Computed values

## N on O's site near the interface of amorphous Al2O3 on amorphous InGa3Zn2O8, 1.2 Å into the amorphous Al2O3 from interface 1, at a site bonded to 2 Al + 1 Ga
TASK results
remark: one site in one model; the glass itself may hold the carrier; not converged with the cell's size; the same calculation in HSE06 missed its lab check
thermodynamic transition level ε(+1/0) relative to the valence band maximum of amorphous InGa3Zn2O8: 0.62 eV

## oxygen interstitial near the heterointerface of an amorphous HfO2 film on amorphous InGa3Zn2O8, 6.3 Å into the amorphous InGa3Zn2O8 from interface 1, bonded to 1 Ga + 1 O at charge +1, bonded to 1 Ga + 1 In + 2 Zn at charge -2
HISS results
remark: one site in one model; not converged with the cell's size; the same calculation in HSE06 missed its lab check
thermodynamic transition level ε(0/-2) relative to the valence band maximum of amorphous InGa3Zn2O8: 2.76 eV